DFT results

Crystal & Symmetry & Functional & Result \\
\hline
orthorhombic PdRhTe & Pnma, orthorhombic & r²SCAN & resistivity × MFP, worst axis 19.9 ×10⁻¹⁶ Ω m² \\
tetragonal Y$_2$MgIr$_4$Sn$_3$ & P-4m2, tetragonal & r²SCAN & V/N 20.5 A^3/atom \\
orthorhombic Nb$_{12}$IrAl$_3$ & Pmmm, orthorhombic & r²SCAN & avg. Bader vol. (Nb) 17.2 Å^3; avg. Bader vol. (Ir) 23.3 Å^3; avg. Bader vol. (Al) 15.5 Å^3 \\
tetragonal Zn$_8$In & I4/mmm, tetragonal & r²SCAN & reflectivity for light of wavelength 450 nm 77 %; reflectivity for light of wavelength 550 nm 83 %; reflectivity for light of wavelength 633 nm 97 %; reflectivity for light of wavelength 650 nm 97 % \\